## dried a-SiO2 with strained, exposed Si sites and 1.4 free OH/nm², reaction SiH3Cl → SiH3* + Cl* (opening one of the surface's Si-O bonds), 1.45 nm² cell, gas at 10 Pa
transition-state theory on r2SCAN+rVV10 results
remark: this method missed its lab check on sticking probabilities; an unconfirmed saddle; one patch of a glass that a learned potential made; the slab has a lower form; with estimated vibrations
activation energy for reaction out of the adsorbed state from the Arrhenius equation at 250 °C: 0.30 eV
log10 of the prefactor of the reaction from the adsorbed state in s⁻¹ at 250 °C: 11.9
log10 of the rate constant from the adsorbed state in s⁻¹ at 250 °C: 9.0
log10 of the reverse rate constant in s⁻¹ at 250 °C: 1.7
log10(forward TOF / s⁻¹) at 250 °C, without the back reaction: 1.3